Task: estimate the r²SCAN result for sudburyite (PdSb) in P63/mmc.
Answer: net moment 0.00 μB per atom